First-principles data

interstitial H near the Si(001)/HfSiO4 interface (0.1 Å into the Si from interface 1, the upper (001) face of Si against HfSiO4, bonded to 1 O at charge +1, bonded to 1 Si at charge -1) was studied in HISS (remark: one site in one model; shallow levels aren't counted; includes a wider rearrangement of the stack; its depth differs with its charge), where its stable charge state q for EF = EV (Si) equals 1 e and its stable charge state with the Fermi level at the conduction band minimum of Si equals -1 e.

an O vacancy with added H near the interface of SiO2 on Si(001) (model 3) (0.3 Å into the Si from interface 1) was studied in TASK (remark: one site in one model; shallow levels aren't counted), where its stable charge state q for EF = EV (Si) equals 1 e and its stable charge state with the Fermi level at the conduction band minimum of Si equals -1 e.